Formula; Symmetry; Functional; Result
La3Ru2Sn3; Cmcm; DFT (r2SCAN); "density 7.67 g/cm3; energy above the lowest-energy combination of other phases 109 meV per atom; cohesion energy 4.84 eV per atom; density of states at the Fermi level 0.77 per eV per atom"
GeO8Ti3; Cmmm; DFT (r2SCAN); "density 4.70 g/cm3; energy above the lowest-energy combination of other phases 32 meV per atom; cohesion energy 6.31 eV per atom"
Cd11Hg3; Immm; DFT (r2SCAN); "density 9.58 g/cm3; energy above the lowest-energy combination of other phases 36 meV per atom; cohesion energy 0.91 eV per atom; density of states at the Fermi level 0.33 per eV per atom"
K2Pb2Te3; Pnma; r2SCAN+rVV10; "density 5.52 g/cm3; energy above the lowest-energy combination of other phases 22 meV per atom; cohesion energy 3.00 eV per atom"
AlAuCa; Pnma; DFT (r2SCAN); "density 6.90 g/cm3; energy above the lowest-energy combination of other phases -47 meV per atom; cohesion energy 3.78 eV per atom; density of states at the Fermi level 0.32 per eV per atom"
AcBiTe; I4/mmm; r2SCAN+rVV10; "density 8.86 g/cm3; energy above the lowest-energy combination of other phases 9 meV per atom; cohesion energy 4.39 eV per atom; density of states at the Fermi level 0.11 per eV per atom"
Cd8Hg7ReS8Te8; P1; r2SCAN+rVV10; "density 6.73 g/cm3; energy above the lowest-energy combination of other phases 187 meV per atom; cohesion energy 2.44 eV per atom"
Ag3AsSe4; I-42m; DFT (r2SCAN); "density 5.67 g/cm3; energy above the lowest-energy combination of other phases 35 meV per atom; cohesion energy 2.80 eV per atom; density of states at the Fermi level 0.00 per eV per atom"